Relaxed structures from a DFT study of Cl on S's site at the perfect screw dislocation in ZnS (F-43m)

They can include metastable forms and reference structures, such as a clean host or a free molecule. Learned potentials proposed many of the starting structures, and made any amorphous part.

The defect in the dipole's cell (ClS287Zn288, charge -1), relaxed in r2SCAN:
576
Lattice="20.1315 -18.6379 1.9058 19.5898 18.6379 -1.9058 0 0 15.2456" pbc="T T T"
Zn 24.983 6.646 -0.661
Zn 13.956 9.682 -0.659
Zn 27.187 9.752 -0.733
S 24.982 8.979 -0.592
S 13.955 12.001 -0.589
S 22.785 5.857 -0.549
Zn 18.364 6.583 -0.533
S 18.366 8.914 -0.516
Zn 20.557 9.715 -0.497
S 20.549 12.045 -0.362
Zn 16.135 12.796 -0.386
Zn 22.738 12.842 -0.408
S 22.691 15.172 -0.178
S 16.119 15.118 -0.117
Zn 18.287 15.915 -0.086
S 1.876 -0.375 0.188
Zn 4.053 0.431 0.229
Zn 37.179 0.369 0.296
Zn 11.914 -2.741 0.39
S 35.001 -0.417 0.415
S 8.466 -0.346 0.414
S 4.032 2.755 0.45
Zn 6.222 3.54 0.617
Zn 32.735 3.479 0.676
S 6.228 5.866 0.661
Zn 30.567 0.448 0.815
S 32.722 5.82 0.81
S 30.515 2.773 0.906
Zn 8.439 6.607 0.882
Zn 29.717 -5.892 0.951
Zn 28.301 6.622 1.032
Zn 10.676 9.632 1.011
Zn 9.793 -5.755 1.138
S 10.659 2.677 1.06
S 12.861 5.77 1.12
S 28.292 8.962 1.146
S 29.979 -3.647 1.213
Zn 10.634 0.353 1.153
Zn 26.105 3.529 1.226
S 26.093 5.866 1.224
S 7.591 -6.548 1.325
S 28.32 -0.244 1.313
Zn 12.871 3.438 1.257
Zn 15.061 6.555 1.282
S 15.064 8.883 1.257
Zn 23.866 9.746 1.329
S 9.804 -3.423 1.369
S 17.287 2.683 1.422
S 23.903 2.757 1.408
S 19.475 5.82 1.377
Zn 21.669 6.621 1.357
S 21.671 8.953 1.4
Zn 17.254 9.685 1.389
S 15.124 -0.46 1.545
Zn 19.478 3.489 1.456
S 17.249 12.012 1.513
S 23.858 12.079 1.475
Zn 17.309 0.354 1.618
Zn 23.933 0.428 1.577
Zn 19.433 12.814 1.56
Zn 5.284 -2.659 1.652
Zn 28.21 -2.474 1.733
S 21.745 -0.374 1.67
S 19.397 15.14 1.803
Zn 21.575 15.944 1.764
S 19.667 -3.502 2.013
S 26.196 -3.45 2.049
Zn 15.248 -2.764 2.048
Zn 31.958 -2.78 1.961
Zn 21.855 -2.693 1.995
S 5.164 -0.353 2.118
Zn 0.77 0.401 2.121
S 38.314 -0.401 2.167
Zn 19.756 -15.145 2.338
S 17.527 -6.627 2.335
S 24.154 -6.556 2.328
Zn 19.717 -5.828 2.264
S 13.078 -3.555 2.3
Zn 7.334 0.451 2.322
S 17.567 -15.934 2.396
S 19.756 -12.811 2.436
Zn 21.95 -12.017 2.441
S 21.956 -9.684 2.416
Zn 17.535 -8.958 2.445
Zn 26.374 -5.788 2.435
Zn 33.854 0.337 2.371
Zn 15.337 -12.068 2.548
Zn 24.155 -8.889 2.479
S 7.335 2.767 2.534
S 15.337 -9.734 2.586
Zn 13.106 -5.869 2.552
S 31.676 -0.473 2.61
S 33.84 2.683 2.551
S 28.576 -9.703 2.675
Zn 31.612 6.598 2.743
Zn 29.408 3.523 2.843
S 9.548 5.804 2.818
Zn 10.905 -8.909 2.877
S 30.841 -6.71 2.866
Zn 9.541 3.474 2.922
S 29.4 5.856 2.926
S 11.775 8.852 2.94
S 10.903 -6.573 2.997
Zn 11.765 6.534 3.018
S 27.2 2.778 3.135
Zn 24.98 6.644 3.138
Zn 27.185 9.752 3.077
S 11.8 -0.522 3.206
S 13.974 2.641 3.194
S 16.17 5.774 3.201
S 24.98 8.978 3.214
Zn 13.972 9.631 3.173
Zn 33.015 -5.897 3.253
Zn 6.468 -5.779 3.263
Zn 27.21 0.452 3.288
Zn 16.17 3.443 3.309
Zn 22.784 3.526 3.306
S 22.781 5.857 3.256
Zn 18.362 6.581 3.278
S 18.365 8.912 3.295
Zn 20.556 9.714 3.315
S 13.985 11.944 3.267
Zn 8.582 -2.618 3.43
Zn 13.98 0.303 3.405
S 20.591 2.726 3.37
Zn 16.152 12.773 3.444
Zn 22.736 12.843 3.405
S 6.414 -3.442 3.51
S 18.432 -0.414 3.549
S 25.026 -0.338 3.51
Zn 20.617 0.398 3.549
S 20.547 12.044 3.453
S 22.69 15.171 3.643
S 33.103 -3.617 3.731
Zn 35.217 -2.751 3.761
S 16.147 15.092 3.752
Zn 18.305 15.91 3.752
S 22.96 -3.467 3.934
Zn 18.534 -2.732 3.887
S 16.359 -3.543 3.97
Zn 25.144 -2.638 3.953
S 1.883 -0.374 4.006
Zn 4.059 0.433 4.043
Zn 37.188 0.366 4.107
S 20.872 -15.907 4.231
S 20.83 -6.594 4.183
Zn 16.41 -5.865 4.235
Zn 23.026 -5.795 4.206
Zn 11.915 -2.743 4.202
S 35.013 -0.441 4.218
S 8.464 -0.349 4.226
Zn 16.447 -15.178 4.323
Zn 23.059 -15.11 4.267
S 23.061 -12.779 4.35
Zn 18.641 -12.055 4.349
S 18.645 -9.721 4.349
Zn 20.841 -8.926 4.314
S 4.035 2.757 4.263
S 16.445 -12.841 4.438
S 25.268 -9.659 4.401
S 14.219 -6.643 4.446
S 27.498 -6.544 4.381
Zn 6.224 3.542 4.429
Zn 25.259 -11.989 4.458
Zn 14.222 -8.971 4.505
Zn 27.48 -8.877 4.545
S 29.867 -3.524 4.536
Zn 32.722 3.452 4.488
S 6.23 5.868 4.473
Zn 30.532 0.329 4.6
S 32.714 5.796 4.62
Zn 29.746 -5.789 4.698
S 30.519 2.683 4.688
Zn 8.441 6.611 4.691
S 12.013 -9.702 4.755
Zn 10.66 9.672 4.805
Zn 9.793 -5.756 4.95
S 10.658 2.671 4.872
S 12.869 5.747 4.947
Zn 28.293 6.635 4.855
Zn 10.632 0.347 4.966
Zn 26.078 3.556 5.038
S 26.082 5.885 5.034
S 28.289 8.97 4.961
S 7.59 -6.548 5.136
Zn 12.873 3.419 5.076
Zn 15.069 6.532 5.102
S 15.079 8.854 5.087
Zn 23.865 9.745 5.137
S 9.805 -3.424 5.18
S 28.325 -0.369 5.173
S 17.286 2.68 5.235
S 23.884 2.767 5.217
S 19.474 5.816 5.188
Zn 21.668 6.617 5.167
S 21.67 8.949 5.21
Zn 17.261 9.672 5.21
Zn 19.478 3.485 5.268
S 17.257 11.996 5.344
S 23.859 12.078 5.285
S 15.124 -0.462 5.358
Zn 17.31 0.35 5.43
Zn 23.896 0.443 5.393
Zn 19.435 12.808 5.38
Zn 5.282 -2.66 5.468
S 21.717 -0.375 5.475
Zn 31.778 -2.835 5.609
S 19.391 15.131 5.644
Zn 21.566 15.94 5.588
S 19.626 -3.513 5.815
Zn 21.797 -2.695 5.784
S 26.252 -3.439 5.904
Zn 15.253 -2.765 5.863
S 5.163 -0.354 5.933
Zn 0.766 0.398 5.937
Zn 28.438 -2.651 5.981
S 38.309 -0.406 5.985
Zn 19.756 -15.147 6.149
S 17.515 -6.637 6.145
S 24.139 -6.562 6.137
Zn 19.705 -5.838 6.072
S 13.081 -3.555 6.112
Zn 7.334 0.45 6.135
S 17.567 -15.939 6.208
S 19.753 -12.814 6.248
S 21.951 -9.688 6.227
Zn 26.346 -5.775 6.229
Zn 33.847 0.308 6.173
Zn 21.948 -12.02 6.252
Zn 17.527 -8.967 6.256
Zn 24.152 -8.895 6.287
S 7.335 2.766 6.346
Zn 15.328 -12.081 6.36
S 15.329 -9.746 6.397
Zn 13.107 -5.869 6.365
S 31.673 -0.508 6.396
S 33.834 2.66 6.359
S 28.573 -9.697 6.485
S 30.813 -6.655 6.637
Zn 29.409 3.488 6.621
S 9.547 5.803 6.627
Zn 31.607 6.588 6.552
Zn 10.905 -8.908 6.691
Zn 9.541 3.473 6.733
S 29.401 5.831 6.725
S 11.767 8.863 6.729
S 10.903 -6.572 6.81
Zn 11.76 6.543 6.823
S 27.185 2.794 6.927
Zn 27.183 9.756 6.892
S 11.801 -0.522 7.019
Zn 27.174 0.474 7.03
S 13.976 2.638 7.014
S 16.173 5.768 7.026
Zn 24.972 6.654 6.952
S 24.978 8.986 7.026
Zn 13.967 9.63 6.98
Zn 32.997 -5.899 7.065
Zn 6.468 -5.779 7.074
Zn 16.173 3.438 7.126
Zn 22.778 3.526 7.126
S 22.777 5.858 7.069
Zn 18.366 6.574 7.094
S 18.37 8.904 7.115
Zn 20.56 9.709 7.129
S 13.97 11.94 7.065
Zn 8.584 -2.616 7.242
Zn 13.982 0.301 7.221
S 20.588 2.721 7.185
Zn 22.739 12.839 7.218
S 6.416 -3.442 7.323
S 24.993 -0.336 7.304
S 20.552 12.037 7.269
Zn 16.132 12.779 7.254
S 32.977 -3.601 7.436
S 18.43 -0.419 7.365
Zn 20.614 0.392 7.37
S 22.695 15.167 7.457
Zn 35.124 -2.776 7.578
S 16.058 15.088 7.576
Zn 18.228 15.895 7.57
S 22.868 -3.487 7.72
Zn 18.54 -2.737 7.714
Zn 25.015 -2.649 7.689
S 16.362 -3.546 7.787
S 1.874 -0.378 7.822
Zn 37.161 0.349 7.923
Zn 4.051 0.428 7.857
S 20.868 -15.912 8.044
S 20.809 -6.608 7.993
Zn 16.409 -5.869 8.049
Zn 23.003 -5.81 8.013
Zn 11.916 -2.743 8.014
S 34.982 -0.457 8.036
S 8.466 -0.346 8.038
Zn 16.437 -15.19 8.135
Zn 23.056 -15.114 8.079
Zn 20.829 -8.937 8.123
S 29.709 -3.414 8.051
S 4.03 2.752 8.076
S 16.437 -12.852 8.249
S 23.056 -12.784 8.161
Zn 18.632 -12.065 8.16
S 18.634 -9.731 8.16
S 25.26 -9.664 8.212
S 27.461 -6.55 8.181
Zn 6.22 3.536 8.241
Zn 25.254 -11.995 8.27
Zn 14.22 -8.977 8.317
S 14.218 -6.648 8.258
Zn 32.721 3.446 8.295
S 6.226 5.862 8.284
Zn 27.471 -8.888 8.357
Zn 29.661 -5.728 8.419
Zn 30.53 0.339 8.379
S 32.713 5.791 8.429
S 30.513 2.687 8.486
Zn 8.438 6.603 8.5
S 12.011 -9.711 8.565
Zn 10.647 9.686 8.579
S 10.659 2.677 8.684
Zn 28.298 6.624 8.657
Zn 9.793 -5.755 8.762
Zn 10.634 0.352 8.778
Zn 26.074 3.567 8.841
S 12.863 5.766 8.759
S 26.081 5.894 8.841
S 28.291 8.964 8.768
S 7.591 -6.545 8.948
S 28.276 -0.273 8.936
Zn 12.871 3.435 8.889
Zn 15.065 6.547 8.917
S 15.067 8.872 8.905
S 9.806 -3.423 8.991
S 23.887 2.762 9.03
S 19.478 5.813 9.004
Zn 21.671 6.616 8.983
S 21.674 8.948 9.025
Zn 17.256 9.676 9.02
Zn 23.868 9.745 8.953
S 17.289 2.677 9.051
Zn 19.481 3.483 9.085
S 23.863 12.077 9.099
S 15.126 -0.464 9.173
Zn 17.312 0.349 9.246
Zn 23.901 0.433 9.212
S 17.246 11.999 9.152
Zn 19.427 12.804 9.189
Zn 5.285 -2.66 9.28
S 21.721 -0.38 9.295
Zn 31.736 -2.814 9.351
Zn 28.119 -2.545 9.362
S 19.38 15.129 9.434
Zn 21.558 15.937 9.39
S 19.646 -3.512 9.643
S 26.068 -3.466 9.632
Zn 21.83 -2.699 9.638
Zn 15.251 -2.767 9.676
S 5.165 -0.354 9.744
S 38.281 -0.419 9.802
Zn 0.741 0.384 9.75
S 24.112 -6.578 9.947
Zn 19.708 -5.837 9.89
S 13.08 -3.556 9.924
Zn 7.335 0.453 9.947
S 17.554 -15.953 10.02
Zn 19.744 -15.158 9.962
S 21.937 -9.699 10.037
S 17.518 -6.638 9.96
Zn 26.318 -5.789 10.03
Zn 33.798 0.294 9.992
S 19.744 -12.825 10.059
Zn 21.938 -12.031 10.063
Zn 17.527 -8.968 10.07
Zn 24.135 -8.908 10.096
Zn 15.326 -12.085 10.172
S 15.329 -9.75 10.209
Zn 13.107 -5.87 10.176
S 31.615 -0.516 10.197
S 33.822 2.653 10.17
S 7.337 2.77 10.158
S 28.563 -9.706 10.293
S 30.78 -6.635 10.357
Zn 29.42 3.492 10.436
S 9.548 5.814 10.439
Zn 31.611 6.592 10.361
Zn 10.905 -8.91 10.5
Zn 9.543 3.483 10.544
S 29.406 5.837 10.533
S 11.749 8.913 10.531
S 10.903 -6.573 10.62
Zn 11.754 6.582 10.63
S 27.187 2.832 10.73
Zn 27.187 9.753 10.701
Zn 32.98 -5.833 10.827
S 11.803 -0.52 10.831
Zn 27.164 0.523 10.848
S 13.977 2.643 10.823
S 16.175 5.773 10.834
Zn 24.98 6.65 10.77
S 24.982 8.982 10.841
Zn 13.953 9.68 10.789
Zn 6.471 -5.778 10.887
Zn 16.174 3.442 10.938
Zn 22.786 3.526 10.94
S 22.783 5.857 10.884
Zn 18.367 6.577 10.906
S 18.37 8.907 10.924
Zn 20.56 9.71 10.94
S 13.936 11.995 10.873
Zn 13.982 0.305 11.032
S 20.594 2.723 10.999
Zn 22.74 12.839 11.027
S 6.42 -3.442 11.134
Zn 8.588 -2.615 11.053
S 25.008 -0.342 11.122
S 20.553 12.039 11.075
Zn 16.116 12.787 11.058
Cl 29.129 -3.748 11.241
S 32.751 -3.624 11.247
S 18.434 -0.417 11.18
Zn 20.62 0.395 11.186
S 16.049 15.107 11.319
S 22.694 15.168 11.259
Zn 18.227 15.902 11.35
Zn 34.89 -2.819 11.388
Zn 18.538 -2.734 11.525
S 16.362 -3.545 11.6
S 22.954 -3.467 11.567
Zn 25.156 -2.652 11.603
S 1.873 -0.381 11.628
Zn 37.113 0.33 11.733
Zn 4.05 0.428 11.666
S 20.825 -6.6 11.809
Zn 23.02 -5.793 11.838
Zn 11.918 -2.741 11.826
S 8.468 -0.345 11.849
S 20.856 -15.923 11.855
Zn 16.427 -15.199 11.948
Zn 23.044 -15.126 11.891
Zn 20.833 -8.932 11.938
Zn 16.411 -5.867 11.861
S 34.93 -0.47 11.857
S 4.032 2.753 11.886
S 23.044 -12.797 11.973
Zn 18.631 -12.066 11.973
S 18.638 -9.73 11.973
S 25.232 -9.69 12.023
S 27.398 -6.621 11.996
S 16.436 -12.857 12.061
Zn 25.241 -12.017 12.082
Zn 14.222 -8.974 12.128
S 14.22 -6.646 12.07
Zn 6.222 3.54 12.053
Zn 32.723 3.457 12.108
S 6.232 5.867 12.096
Zn 27.438 -8.945 12.174
Zn 29.623 -5.988 12.217
Zn 30.519 0.319 12.237
S 32.717 5.804 12.24
S 30.525 2.694 12.297
Zn 8.444 6.613 12.317
S 12.013 -9.707 12.375
Zn 10.651 9.74 12.403
S 10.66 2.68 12.494
Zn 28.303 6.626 12.467
Zn 9.795 -5.755 12.573
Zn 10.635 0.355 12.588
S 12.863 5.775 12.556
S 28.293 8.965 12.58
S 28.295 -0.305 12.658
Zn 12.871 3.442 12.693
Zn 26.092 3.559 12.669
S 26.089 5.888 12.661
Zn 15.063 6.559 12.72
S 15.065 8.884 12.699
S 7.593 -6.547 12.76
S 9.807 -3.423 12.803
S 23.897 2.766 12.844
S 19.48 5.817 12.816
Zn 21.674 6.617 12.795
S 21.674 8.949 12.837
Zn 17.255 9.685 12.824
Zn 23.869 9.744 12.766
S 17.291 2.681 12.861
Zn 19.483 3.486 12.896
S 17.249 12.01 12.948
S 23.862 12.077 12.91
S 15.128 -0.46 12.984
Zn 23.916 0.438 13.018
Zn 19.431 12.812 12.992
Zn 5.285 -2.66 13.088
S 21.732 -0.374 13.108
Zn 17.314 0.352 13.058
S 19.385 15.138 13.221
Zn 21.564 15.942 13.192
Zn 28.697 -2.6 13.293
S 19.647 -3.509 13.45
Zn 21.826 -2.695 13.431
S 26.379 -3.411 13.489
Zn 15.254 -2.763 13.488
S 5.166 -0.353 13.553
S 38.286 -0.411 13.598
Zn 0.746 0.391 13.553
Zn 19.713 -5.834 13.7
S 13.082 -3.554 13.737
S 17.546 -15.962 13.831
Zn 19.735 -15.162 13.772
S 17.523 -6.633 13.771
S 24.155 -6.553 13.764
Zn 33.818 0.338 13.821
Zn 7.335 0.453 13.757
S 19.746 -12.824 13.871
Zn 21.94 -12.023 13.876
S 21.95 -9.688 13.851
Zn 17.53 -8.963 13.88
Zn 24.15 -8.887 13.914
Zn 26.361 -5.729 13.863
Zn 15.33 -12.078 13.982
S 15.333 -9.743 14.02
Zn 13.108 -5.868 13.987
S 33.841 2.698 13.987
S 7.338 2.77 13.969
S 28.575 -9.692 14.108
S 31.625 -0.334 14.138
S 30.754 -6.553 14.211
Zn 30.848 -2.697 14.209
Zn 29.428 3.492 14.236
Zn 31.612 6.596 14.171
Zn 10.907 -8.908 14.311
S 9.55 5.813 14.251
S 29.407 5.838 14.345
S 11.756 8.904 14.332
S 10.905 -6.571 14.432
Zn 9.544 3.481 14.355
Zn 11.759 6.576 14.431
S 27.21 2.777 14.544
S 11.801 -0.519 14.64
Zn 27.228 0.443 14.596
S 13.975 2.647 14.628
S 16.171 5.779 14.638
Zn 6.47 -5.779 14.697
Zn 32.966 -5.762 14.651
Zn 16.171 3.448 14.744
Zn 13.98 0.308 14.839
S 20.597 2.725 14.811
Zn 22.79 3.525 14.751
S 6.417 -3.442 14.944
Zn 8.585 -2.616 14.864
S 25.039 -0.342 14.924
S 18.439 -0.414 14.99
Zn 20.625 0.397 14.996
S 32.93 -3.491 15.094
Zn 35.092 -2.724 15.159
Zn 18.547 -2.731 15.338
Zn 25.136 -2.661 15.287
S 16.369 -3.541 15.411
S 22.955 -3.471 15.351
S 20.832 -6.594 15.619
Zn 23.029 -5.796 15.642
S 20.862 -15.916 15.663
Zn 23.05 -15.115 15.699
Zn 20.84 -8.925 15.749
Zn 16.413 -5.864 15.672
Zn 16.443 -15.175 15.757
S 23.056 -12.784 15.782
Zn 18.641 -12.054 15.783
S 18.645 -9.72 15.783
S 25.262 -9.662 15.835
S 27.486 -6.555 15.814
S 16.447 -12.837 15.872
Zn 25.254 -11.994 15.891
Zn 14.224 -8.971 15.939
S 14.223 -6.643 15.881
Zn 27.472 -8.891 15.984
S 12.015 -9.703 16.187
